Computed values

[DFT (r2SCAN)] Zr2CoGa2 (C2/m): PDOS(EF) of zirconium 4d orbitals per eV per atom of Zr = 0.82, PDOS(EF) of cobalt 3d orbitals per eV per atom of Co = 0.74, PDOS(EF) of gallium 4s orbitals per eV per atom of Ga = 0.019, PDOS(EF) of gallium 4p orbitals per eV per atom of Ga = 0.22
[DFT (r2SCAN)] Ag2Ga5Al5 (C2/m): per-atom electron population of the occupied Al(3p) states = 2.0, occupied Al 3p band centre relative to EF = -4.50 eV
[r2SCAN+rVV10] La8P3NTe4 (R-3m): mean Bader atomic volume of lanthanum = 23.3 Å^3, mean Bader atomic volume of phosphorus = 32.0 Å^3, mean Bader atomic volume of nitrogen = 20.8 Å^3, mean Bader atomic volume of tellurium = 41.0 Å^3
[r2SCAN+rVV10] BaHgSnSe4 (Ama2): volume per atom = 31.3 Å^3/atom